Simulation summary

When a (100) slab of InNi₂Sc₂ in P4/mbm (7.1 Å film) is calculated with r²SCAN, the work function is 3.38 eV. When a (100) slab of Pt₇MnGe₂ in I4/mmm (5.9 Å film) is calculated with r²SCAN, the work function is 5.06 eV. We ran r²SCAN on a (110) slab of Pd₃CoFe₂ in P4/mmm (5.6 Å film) and found that its work function is 4.57 eV. When a (110) film of SnAu (about 15 Å thick, with Ag for the outermost Au) is calculated with LDA, the work function is 4.41 eV. We ran r²SCAN on a (110) slab of MgCa₄ in P4̄2₁c (19.9 Å film) and found that its work function is 2.65 eV. When a (110) slab of BiGaSr₄ in C2/c (15.1 Å film) is calculated with GGA-PBEsol (remark: doubtful: a label or description may not fit the structure that was computed), the work function is 2.58 eV. When the (110) surface of CoAg3Zn4 in P4/mmm (4.0 Å film) is calculated with GGA-PBEsol, the work function is 4.35 eV. We ran BLYP on a (100) slab of Zn₄Rh₂Mg₃ in C2/m (12.5 Å film) and found that its work function is 3.01 eV.